Computed values

With DFT (PBEsol), we obtain for interstitial B at the RuAl(110)/Si-terminated 3C-SiC(111) interface (one solute atom per 1.64 nm², matched at 13:20 surface cells, rotated by 16.1°, SiC strained by 0.8% and -1.3%) (remark: not checked against measurements; an idealized interface, with no sites tried inside the SiC) an E_seg at the most stable site, relative to a bulk RuAl interstitial site (negative = bound) of -1.52 eV.